DFT results

| crystal | symmetry | system | experiment | theory | shear modulus G [GPa] | E-modulus [GPa] |
|---|---|---|---|---|---|---|
| KLuSe2O8 | R-3 | - | - | r2SCAN | 17.1 | 39 |
| ZrMgS2 | P3m1 | - | - | r2SCAN | 72 | 178 |
| TmRbO2 | R-3m | - | - | PBE | 51 | 127 |
| kesterite SnZnCu2Se4 | - | - | - | r2SCAN | 27 | 71 |
| BaB2O4 | C2/c | - | BaB2O4 (β, R3): shear modulus 11 GPa; BaB2O4 (phase not stated): Young's modulus 30 GPa | r2SCAN | 28 | 74 |
| Au2BaO4 | I4_1/a | - | - | r2SCAN | 34 | 92 |
| Gd3Tm3AuBi2 | P-62m | - | - | r2SCAN | 35 | 89 |
| Ti7Zr2O9 | P-62m | - | - | PBE | 126 | 315 |
| Ni2NaAs2 | I4/mmm | - | - | r2SCAN | 33 | 86 |
| U2VN4 | I4/mmm | - | - | r2SCAN | 116 | 288 |
| PdZnCs2F6 | Fm-3m | - | - | r2SCAN+rVV10 | 37 | 96 |
| InAgTe2 | Pmc2_1 | - | - | r2SCAN+rVV10 | 13 | 36 |
| NpAgKS3 | Cmcm | - | - | r2SCAN | 19.2 | 48 |
| Be5Ni2N2 | Immm | - | - | PBE | 78 | 200 |
| B2 AlOs | - | - | - | PBE | 120.7 | 309 |
| ZrCaN2 | R-3m | - | - | r2SCAN | 133 | 319 |
| CrAmB4 | Cmmm | - | - | r2SCAN | 185 | 415 |
| AlIrTh | P-62m | - | - | r2SCAN | 52 | 137 |
| Ir5Er2B2 | R-3m | - | - | PBE | 96.9 | 253 |
| NiMgO2 | R-3m | - | - | r2SCAN | 118 | 294 |
| Au3Mg | Pmmn | - | - | r2SCAN | 29 | 81 |
| elpasolite ScNaK2F6 | - | - | - | r2SCAN | 28 | 70 |
| YbSr | Fd-3m | - | - | r2SCAN | 8 | 20 |
| ZrNa2Cl6 | Pnnm | - | - | PBE | 4.7 | 12 |
| FeCoNi2Al4 | P4/mmm | - | - | r2SCAN | 108 | 265 |
| GaIn4Ni3Ba | P6/mmm | - | - | r2SCAN | 33 | 82 |
| Al3Pd2NiZr3 | P-62m | - | - | r2SCAN | 68 | 177 |
| Zr3O | R-3c | - | - | r2SCAN | 64 | 166 |
| V3WMn8Al2Si2 | P4/mmm | - | - | r2SCAN | 75 | 188 |
| InCuY | P-62m | nonmagnetic calculation | - | r2SCAN | 48 | 121 |
| Al3CuSc2 | P6_3/mmc | - | - | r2SCAN | 76 | 182 |
| BeNi2Ge2 | Pnma | - | - | r2SCAN | 49 | 132 |